Computed values

* Sr3Ni4Zn2 [C2/m]: r²SCAN (remark: metallic, and in good metals electrons carry most of the heat) Pugh's ductility index (B/G) 2.12, longitudinal elastic wave velocity (v_l) 3.83 km/s, transverse speed of sound 2.06 km/s, mean sound velocity v_m 2.30 km/s, Debye temperature 250 K, lower limit of lattice thermal conductivity 0.59 W m-1 K-1
* TiP4O12 [C2/c]: r²SCAN density of states effective mass for electrons 6.6 m0, effective density of states for electrons at T = 300 K 4.3e+20 cm^-3, energy difference between the first and second conduction bands 0.06 eV, effective mass of holes 7.6 m0, valence-band density-of-states effective mass 11 m0, valence band effective density of states N_v at 300 K 9.4e+20 cm^-3